With DFT (PBEsol), we obtain for Ru7Ti in Fmm2 a N(E) within ~0.2 eV of EF of 0.907 states/eV per atom, a modulus of rigidity (Hill average) of 169.6 GPa, a polycrystalline Young's modulus (Hill) of 430.7 GPa, a Poisson's ratio (Voigt–Reuss–Hill average) of 0.270, a longitudinal wave velocity of the polycrystalline aggregate of 6.809 km s⁻¹ and a transverse acoustic velocity vT in polycrystalline form of 3.823 km s⁻¹.

With DFT (r2SCAN), we obtain for Co2Y2Te in P-6m2 a N(E) within ~0.2 eV of EF of 0.465 states/eV per atom, a spin polarization around the Fermi energy of 42.81 % and a maximum spin magnetic moment on a single atom of 1.688 μB.

Calculations on 1T-palladium diselenide ([0001], [1-100] shear strain component = +1.5%) with revTPSS yield a N(E) within ~0.2 eV of EF of 0.396 states/eV per atom, a ⟨vF⟩ of 5.486 10⁵ m/s, an elastic strain energy of 0.328 meV per atom and a τ of 0.346 GPa.

With DFT-LDA, we obtain for AlB4As5 in R3m a N(E) within ~0.2 eV of EF of 0.053 states/eV per atom.

Calculations on LaRuRhAs2 in I-4m2 with DFT (PBEsol) yield a N(E) within ~0.2 eV of EF of 0.558 states/eV per atom, a modulus of rigidity (Hill average) of 49.28 GPa, a polycrystalline Young's modulus (Hill) of 129.1 GPa, a C11 of 233.9 GPa, a C12 of 102.5 GPa and a C13 of 83.32 GPa.

Calculations on SnMoS4 in Cm (+1.5% biaxial strain in the (100) plane) with hybrid DFT (HSE06) yield a N(E) within ~0.2 eV of EF of 0.238 states/eV per atom.

With DFT (PBEsol), we obtain for CdMgSSe in P4/mmm a N(E) within ~0.2 eV of EF of 0.096 states/eV per atom, a modulus of rigidity (Hill average) of 39.97 GPa, a polycrystalline Young's modulus (Hill) of 102.0 GPa, a C11 of 129.0 GPa, a C12 of 55.12 GPa and a C13 of 45.33 GPa.

Calculations on PtPb4S4Se in R-3m with BLYP+SOC (remark: doubtful) yield a N(E) within ~0.2 eV of EF of 0.351 states/eV per atom.

Calculations on Cd3GeN in Pm-3m with DFT (r2SCAN) yield a N(E) within ~0.2 eV of EF of 0.462 states/eV per atom.

Calculations on ordered Hf0.75Ti0.25C in Cmmm with DFT (r2SCAN) yield a N(E) within ~0.2 eV of EF of 0.125 states/eV per atom.

Calculations on GaRhV2 in P4/mmm with DFT (r2SCAN) yield a N(E) within ~0.2 eV of EF of 0.994 states/eV per atom, a free-carrier plasma energy averaged over all directions of 5.583 eV, an ωp (basal plane) of 5.948 eV, a Drude plasma energy ħω_p along the c axis of 4.769 eV, a direction-averaged ρλ of 6.488 10⁻¹⁶ Ω m² and an in-plane ρλ product of 5.633 10⁻¹⁶ Ω m².

Calculations on GaCoGe in F-43m with HISS yield a N(E) within ~0.2 eV of EF of 0.409 states/eV per atom, a ⟨vF⟩ of 9.317 10⁵ m/s, a modulus of rigidity (Hill average) of 43.84 GPa, a polycrystalline Young's modulus (Hill) of 120.2 GPa, a C11 of 207.6 GPa and a C12 of 129.1 GPa.

Calculations on MoBiAs in C2/m with OFR2 yield a N(E) within ~0.2 eV of EF of 0.659 states/eV per atom.

Calculations on MoTiNb2 in C2/m with hybrid DFT (HSE06) yield a N(E) within ~0.2 eV of EF of 0.912 states/eV per atom and a ⟨vF⟩ of 5.419 10⁵ m/s.

Calculations on AgNb2Ta3 in P4/mmm with AM05 yield a N(E) within ~0.2 eV of EF of 0.930 states/eV per atom.

Calculations on Mo2TaVC4 in R-3m with hybrid DFT (HSE06) yield a N(E) within ~0.2 eV of EF of 0.394 states/eV per atom.